r2SCAN meta-GGA gives RbSc2Ti3N6 (space group P-3m1) a calculated density of 4.86 g/cc, a ΔE vs. competing phases of 15 meV per atom, a cohesive energy of 6.02 eV atom⁻¹ and a N(E_F) of 0.11 per eV per atom. r2SCAN meta-GGA predicts that TaNb4S4 (space group R3m) has a calculated density of 7.88 g/cc, a ΔE vs. competing phases of 96 meV per atom, a cohesive energy of 5.99 eV atom⁻¹ and a N(E_F) of 0.66 per eV per atom. HSE06 hybrid DFT gives AgAlSe₄Zn₂ (space group I-42m, no. 121) a net magnetic moment μ of 0.00 μB per atom. r2SCAN meta-GGA predicts that a (120)-oriented surface of sulfurous anhydride (space group Aea2, no. 41) has an E_surf of 0.09 J/m². r²SCAN+D4 gives AlClTe₃Zr (space group P-3m1, no. 164) a volume of 31.9 Å3/atom. r2SCAN meta-GGA gives Co₄Mn₄Rh₄Sb₃Sn (space group P-43m, no. 215) a calculated density of 9.62 g/cc, a ΔE vs. competing phases of 43 meV per atom, a cohesive energy of 4.38 eV atom⁻¹ and a N(E_F) of 0.20 per eV per atom. r²SCAN+rVV10, against HSE06's band edges predicts that Ni substituting for Cu (Ni_Cu) in Cu₂MgSnTe₄ (space group I-42m, no. 121) has a depth of the deepest CTL from the closest band edge of 0.38 eV, a defect donor level below the conduction band edge of 0.55 eV, an acceptor level above the VBM of 0.89 eV, a defect capture barrier E_b (classical) of 0.69 eV and an acceptor PL peak energy of 0.47 eV. r2SCAN meta-GGA predicts that Au₁₇Li₁₅ (space group Fm-3m, no. 225) has a calculated density of 11.89 g/cc, a ΔE vs. competing phases of 13 meV per atom, a cohesive energy of 3.06 eV atom⁻¹ and a N(E_F) of 0.19 per eV per atom. r2SCAN meta-GGA predicts that Mn₄NiSb₂ (space group I4/mcm, no. 140) has a calculated density of 6.85 g/cc, a ΔE vs. competing phases of 44 meV per atom, a cohesive energy of 3.43 eV atom⁻¹ and a N(E_F) of 0.19 per eV per atom. r2SCAN meta-GGA predicts that O₂₅VW₈ (space group P2₁/m, no. 11) has a volume of 13.6 Å3/atom. r²SCAN+rVV10 gives Al₂Ba₂Se₅ (space group Pbca, no. 61) a formation energy per atom of -1.72 eV atom⁻¹. r2SCAN meta-GGA predicts that the (210) surface of HfNi4As2 (space group P42/mnm) (no spin) has a work function φ of 4.35 eV.